Simulation summary

At the PET-OMat-S (machine-learned potential) level, the (110) surface plane of Si2CGe in Pmn2_1 (d_slab = 9.2 Å) shows a surface energy of 1.37 J/m².